First-principles data

| crystal | case | theory | remark | result |
|---|---|---|---|---|
| H interstitial in amorphous In-W-O (In:W = 5:1) | - | r²SCAN | a learned potential made the glass; not checked against measurements | SD over sites of E(OH beside 2 trapped e⁻) − E(hydride) at q = -1 0.37 eV |
| a regular Si-Si bond with added Cl near the interface of Si4O5N2 on Si(001) | 1.0 Å into the Si from interface 1 | r²SCAN | one site in one model; the passivant doesn't stay bonded at the defect; not checked against measurements | ΔE_pass (molecular Cl2 reference, EF at Si midgap, negative if exothermic) -0.82 eV; energy of passivation by HCl with elimination of 1/2 H2 (EF midway between the Si VBM and CBM, negative if exothermic) 0.15 eV |
| amorphous In-Zn oxide (In:Zn = 1:5) | O atom (bonded to 1 In and 3 Zn; 3.71 Å from the defect) at an O vacancy holding two H (charge +2; as one H on metal and a hydroxyl; the missing O was bonded to 4 Zn; nearest metals Zn at 1.9 Å, Zn at 2.0 Å, Zn at 2.2 Å, Zn at 2.4 Å and Zn at 2.7 Å) | r²SCAN | not checked against measurements; a learned potential made the glass; without the cell's charged background, about 0.2 eV higher per unit of positive charge; with the core hole its sign may differ | initial-state chemical shift of the O 1s binding energy from its mean in the defect-free film 0.14 eV; initial-state contribution to the O 1s binding energy shift, referenced to the same atom with no defect present -0.32 eV |
| bare Ru(0001) surface | band of the Ru-O stretch of O bonded to Mo and Ru (the lower in wavenumber of 2 such; one mode per cell) at the reacting site before the step MoO2Cl* → MoO2* + Cl* (earlier: MoO2Cl2 dissociates at its bond to Cl), in-plane cell area of 1.0 nm² | GGA-PBEsol | not checked against measurements | integrated IR absorption intensity per cell, polarised along the surface normal 4.6 km/mol |
| gaseous AlBr3(NHMe2) | name: tribromo(dimethylamine)aluminium | binary-encounter-Bethe (BEB) theory on G0W0 levels//ωB97X-D3(BJ) | not checked against measurements | total electron ionization cross section at 100 eV 22.6 Å²; total electron ionization cross section at 200 eV 17.1 Å²; total electron ionization cross section at 500 eV 9.65 Å²; total electron ionization cross section at 1000 eV 5.76 Å² |
| a single B adatom on Re(0001) | - | RPBE | the same calculation in r2SCAN+rVV10 missed its lab check on barriers | adatom migration barrier for hopping in the most favourable direction 0.473 eV |
| reaction Al(N(CH3)2)2* + CuI* → Al(N(CH3)2)2I* + Cu* on Al/Cu-terminated θ-CuAl2(101) | - | optB88-vdW//rev-vdW-DF2 | this method puts whole depositions too far uphill | ΔE_rxn (species adsorbed separately) -0.47 eV |
| amorphous SiO2 with 4.1 F per nm² | etch step (*O)SiF3 + HF(g) + H2O(g) → *OH + H2O(g) + SiF4(g) (HF breaking the last Si-O back bond, with H2O as the proton's relay; once the site has reacted with 1 HF), at the Si that starts bonded to F at 1.56, F at 1.57, F at 1.57 and O at 1.61 Å, whose 1.61 Å bond breaks, 1.45 nm² cell | r2SCAN+rVV10 | not checked against measurements; one patch of a glass that a learned potential made; one site of one small amorphous model; the surface is metastable, as it has a lower form | coadsorption energy E_coads of both reactant molecules (negative = bound) -1.14 eV; reaction energy from separated reactants to separated products -0.20 eV; rxn energy (sep. reactants → sep. products, best site found) -0.26 eV; energy of the adsorbed products relative to the separated reactants -1.24 eV; combined desorption energy of the two volatile products 1.05 eV |
| P63mc 4H-SiC with 2.78% Pb occupancy of the Si sublattice (1.3×10²¹ cm⁻³) | periodic supercell, dopant charge state q = 0, h site next to 4 C, undoped r2SCAN cell parameters, site point group 3m, SOC not included | LAK on r2SCAN geometries | not checked against measurements; another form is close in energy, and other methods may prefer it | number of free carriers per dopant atom in the host bands 0.00 |
| amorphous oxide with a metal composition of In:Ga:Zn = 1:3:2 | O atom (bonded to 2 Ga and 1 Zn; to 1 In, 2 Ga and 1 Zn without the defect; 3.04 Å from the defect) at interstitial H (charge +1; as a hydroxyl; nearest metals Zn at 2.2 Å, Zn at 2.4 Å, In at 2.6 Å, Zn at 2.6 Å and Ga at 2.9 Å) | r²SCAN | not checked against measurements; a learned potential made the glass; without the cell's charged background, about 0.2 eV higher per unit of positive charge; with the core hole its sign may differ | initial-state chemical shift of the O 1s binding energy from its mean in the defect-free film 0.03 eV; initial-state contribution to the O 1s binding energy shift, referenced to the same atom with no defect present 0.17 eV |
| freestanding (110)-oriented tetragonal ZrO2 (P42/nmc) thin film with a thickness of 6 cation layers | planes indexed using lattice constants 3.6, 3.6, 5.2 Å, after adsorption of 3 H2O on each face of the 26 Å² cell | one-shot HSE06 on r2SCAN+rVV10 orbitals and geometries | the same calculation in r2SCAN+rVV10 missed its lab check; the bare film is only metastable | ΔE_ads per H2O vs. the bare slab (exothermic if negative) -1.183 eV |
| CHC(O)O(a) → CHCO(a) + O(a) on the Ir(100) facet | - | optB88-vdW//rev-vdW-DF2 | not checked against measurements | ΔE_rxn (species adsorbed separately) 0.10 eV |